DFT results

Within strained cells' stresses (r2SCAN), Rb₂SiAs₂ [Ibam] is found to have an AMSET input longitudinal modulus of 35 GPa.

chalcopyrite lithium indium selenide was studied in strained cells' stresses (r2SCAN+rVV10), where its AMSET input longitudinal modulus equals 57 GPa.

Within strained cells' stresses (r2SCAN+rVV10), the magnesium cadmium selenide Mg₂CdSe₃ [Cmc2₁] (temperature: 900, bands: hse06, carriers: holes, doping: 19) is found to have an AMSET input longitudinal modulus of 73 GPa.

rock-salt calcium telluride [Fm3̄m] was studied in strained cells' stresses (r2SCAN+rVV10), where its AMSET input longitudinal modulus equals 78 GPa.

Within strained cells' stresses (r2SCAN+rVV10), BaP₄Te₂ [Pnma] is found to have an AMSET input longitudinal modulus of 64 GPa.

Within strained cells' stresses (r2SCAN+rVV10), Cu₂SiS₃ [Cmc2₁] (temperature: 600, carriers: holes, doping: 19) is found to have an AMSET input longitudinal modulus of 145 GPa.

Within strained cells' stresses (r2SCAN+rVV10), Sr₂P₂Se₆ [P2₁/c] is found to have an AMSET input longitudinal modulus of 55 GPa.

the magnesium beryllium tin phosphide MgBeSn₂P₄ [I4̄] was studied in strained cells' stresses (r2SCAN), where its AMSET input longitudinal modulus equals 123 GPa.

Within strained cells' stresses (r2SCAN+rVV10), the mercury cadmium selenide HgCd₃Se₄ [P4̄3m] is found to have an AMSET input longitudinal modulus of 72 GPa.

Within strained cells' stresses (r2SCAN), the magnesium zinc oxide MgZnO₂ [Pna2₁] (temperature: 900, bands: hse06, carriers: electrons, doping: 19) is found to have an AMSET input longitudinal modulus of 198 GPa.

the mercury zinc selenide HgZn₂Se₃ [Cc] was studied in strained cells' stresses (r2SCAN), where its AMSET input longitudinal modulus equals 91 GPa.

the gallium aluminum tin telluride GaAlSnTe [Cc] was studied in strained cells' stresses (r2SCAN+rVV10), where its AMSET input longitudinal modulus equals 82 GPa.